We ran DFT-HSE06 on Ba2MnTeO6 (space group I4/mmm, no. 139) (remark: not the ground state) and found that its calculated E_g is 2.0 eV.
We ran DFT-HSE06 on In4AlN4Sb (space group Imm2) and found that its calculated E_g is 0.0 eV.
When PdCuIn (space group P-6m2) (on the lattice of AgCuIn) is calculated with DFT-r2SCAN, the calculated E_g is 0.0 eV.
Experiment gives unstrained FeSi (B20, P213) a band gap of 0.06 eV (approximate value). When epsilon-iron monosilicide ((110) plane strained biaxially by -4.5%, remaining dimensions unchanged) is calculated with mBJ, the calculated E_g is 0.3 eV.
We ran HSE12s on In8Al2P8BiSb (space group Pm, no. 6) (biaxially strained by -1% in the (010) plane) and found that its calculated E_g is 0.6 eV.
When Ca6CrSO7 (space group F-43m, no. 216) is calculated with DFT-PBEsol, the calculated E_g is 0.0 eV.
When TiSb2O6F2 (space group P-3m1, no. 164) is calculated with r²SCAN+rVV10, the calculated E_g is 2.2 eV.
When C4Te6 (space group P2_1/c, no. 14) is calculated with rVV10, the calculated E_g is 0.3 eV.
Measurements on InN (phase not stated) find a band gap of 0.7 eV (approximate, revised value). When indium nitride (space group P4_2/mnm, no. 136) is calculated with DFT-HSE06, the calculated E_g is 0.8 eV.
As measured, TaB (Cmcm) has a band gap of 0 eV (a metal, no gap). When CrB-type tantalum monoboride is calculated with SCAN, the calculated E_g is 0.0 eV.
We ran DFT-PBEsol on V5Ir (space group Cmmm, no. 65) (external pressure of 2 GPa) and found that its calculated E_g is 0.0 eV.
When La4PdO7 (space group C2/m, no. 12) (uniaxial [001] strain of +1%) is calculated with rev-vdW-DF2, the calculated E_g is 0.4 eV.
We ran DFT-HSE06 on URh2Si2 (space group I4/mmm, no. 139) ((110) plane strained biaxially by +3.6%, remaining dimensions unchanged) and found that its calculated E_g is 0.0 eV.
When CdGeIn2O5 (space group P3m1, no. 156) is calculated with DFT-r2SCAN, the calculated E_g is 0.4 eV.
We ran HSE12s on HfPdAg (space group I4mm, no. 107) (uniaxial [110] strain of +1%) and found that its calculated E_g is 0.0 eV.
We ran DFT-HSE06 on 4H-Ge (space group P63/mmc) (+3% uniaxial strain along [0001], other dimensions held) and found that its calculated E_g is 0.2 eV.
We ran DFT-HSE06 on CdAu4As2 (space group R-3m) and found that its calculated E_g is 0.0 eV.
When TaMoPt8 (space group Cmmm, no. 65) is calculated with optB88-vdW, the calculated E_g is 0.0 eV.
We ran DFT-PBEsol on CaIn (space group Pm-3m) and found that its calculated E_g is 0.0 eV.
We ran DFT-r2SCAN on MgPb2ZnTe4 (space group Pmm2, no. 25) and found that its calculated E_g is 0.9 eV.
We ran r²SCANh on Cu2SiSe3 (space group Cc, no. 9) and found that its calculated E_g is 1.4 eV.
When GaSH (space group P1, no. 1) is calculated with DD-PBE0, the calculated E_g is 3.6 eV.
When AgSnSb (space group F-43m, no. 216) is calculated with DFT-PBEsol, the calculated E_g is 0.0 eV.
When Nb8Fe (space group Fmmm, no. 69) (external pressure of 8 GPa) is calculated with DFT (LDA), the calculated E_g is 0.0 eV.